DFT results

Q: What does harmonic transition-state theory on r²SCAN+rVV10//rev-vdW-DF2 give for the reaction Ta(NH2)(HF)F2* → Ta(NH2)F2* + HF* on N-terminated ε-TaN(10-11) (remark: the same calculation in rev-vdW-DF2 missed its lab check on barriers; a reactant or product has no intact minimum)?
A: The log10 k_fwd (s⁻¹) at 200 °C is 11.2, the log10 k_fwd (s⁻¹) at 300 °C is 11.6 and the log10 k_fwd (s⁻¹) at 400 °C is 11.9.

Q: What does PBEsol give for wurtzite AlN with Zn on 4.17% of the cation sites and Ta on 2.08% of the cation sites (stress-free, one quasi-random Al45Zn2TaN48 cell)?
A: The open-circuit LA velocity along c, vL^D is 10.07 km/s.

Q: What does r²SCAN on r²SCAN+rVV10 geometries give for the reaction Y-O + H2O → Y-OH + H-O of one molecule with one Y-O bond in amorphous phase of Y2Si2O7 (one typical site: 2.19 Å bond, attacked Y with 7 O neighbors, leaving O with 1 Si and 2 Y neighbors, angles to the bond 108° and 141°) (remark: the same calculation in r2SCAN+rVV10 missed its lab check on reaction energies; a learned potential made the glass; other bonds change too; the search is unsure in glasses with a metal; the attacked bond doesn't fully break)?
A: The energy of reaction from the separated gas molecule and glass, negative when energetically favored is 0.47 eV.

Q: What does a collision-limit estimate on ωB97M(2)//PBE0-D3(BJ) give for the gas-phase reaction Ru(CO)4(thf) → Ru(CO)4 + THF (thf: tetrahydrofuran) (remark: not checked against measurements)?
A: The maximum possible log10 k∞ at 200 °C, k∞ in s⁻¹ is 11.1 and the maximum possible log10 k∞ at 300 °C, k∞ in s⁻¹ is 12.4.